Simulation summary

| formula | space group | system | method | remark | Q at fixed vacancy concentration [eV] |
|---|---|---|---|---|---|
| molybdenum monophosphide | P-6m2, no. 187 | Pt diffusion via vacancies, on Mo's site, paired with a vacancy of Mo | PBEsol on r2SCAN geometries | the same calculation in r2SCAN missed its lab check; a structure wasn't relaxed in its final electronic state; a saddle isn't fully relaxed; an upper bound | 3.67 |
| titanium disilicide | Cmcm, no. 63 | Ni diffusion via vacancies, on Si's site, paired with a vacancy of Si, axes a < c < b | optB86b-vdW on r2SCAN geometries | the same calculation in r2SCAN missed its lab check | 1.46 |
| ZrB2 | P6/mmm | Si migration by the vacancy mechanism, on Zr's site, paired with a vacancy of Zr | PBEsol on r2SCAN geometries | the same calculation in r2SCAN missed its lab check; may not be converged with the cell's size | 3.63 |
| TaC | Fm-3m | Bi migration by the vacancy mechanism, on C's site, paired with a vacancy of C | RPBE on r2SCAN geometries | the same calculation in r2SCAN missed its lab check; may not be converged with the cell's size | 3.22 |
| zirconium disilicide | Cmcm, no. 63 | Pd diffusion via vacancies, on Si's site, paired with a vacancy of Si, axes c < a < b | r2SCAN | this method missed its lab check | 1.68 |
| nickel disilicide | Fm-3m, no. 225 | Na diffusion via vacancies, on Si's site, paired with a vacancy of Si | r2SCAN | this method missed its lab check | 1.42 |
| titanium mononitride | Fm-3m, no. 225 | Sc diffusion via vacancies, on Ti's site, paired with a vacancy of Ti | r2SCAN | this method missed its lab check | 3.91 |
| tantalum disilicide | P6222, no. 180 | K diffusion via vacancies, on Si's site, paired with a vacancy of Si | PBEsol on r2SCAN geometries | the same calculation in r2SCAN missed its lab check | 0.60 |
| Ni2Al3 | P-3m1 | Ga migration by the vacancy mechanism, on Ni's site, paired with a vacancy of Ni | PBEsol on r2SCAN geometries | the same calculation in r2SCAN missed its lab check; the whole cell distorts, so it may depend on the cell's size; an upper bound | 2.56 |
| platinum dialuminide | Fm-3m, no. 225 | Si diffusion via vacancies, on Al's site, paired with a vacancy of Al | r2SCAN | this method missed its lab check | 1.38 |
| ditantalum carbide | P-3m1, no. 164 | Na diffusion via vacancies, on Ta's site, paired with a vacancy of Ta | optB86b-vdW on r2SCAN geometries | the same calculation in r2SCAN missed its lab check | 2.56 |
| niobium disilicide | P6222, no. 180 | Re diffusion via vacancies, on Nb's site, paired with a vacancy of Nb | optB86b-vdW on r2SCAN geometries | the same calculation in r2SCAN missed its lab check | 4.77 |
| hafnium monocarbide | Fm-3m, no. 225 | Ag diffusion via vacancies, on Hf's site, paired with a vacancy of Hf | PBEsol on r2SCAN geometries | the same calculation in r2SCAN missed its lab check; an upper bound; a lower path may be missing | 3.37 |
| titanium monocarbide | Fm-3m, no. 225 | Cd diffusion via vacancies, on Ti's site, paired with a vacancy of Ti | RPBE on r2SCAN geometries | the same calculation in r2SCAN missed its lab check; a lower path may be missing | 1.94 |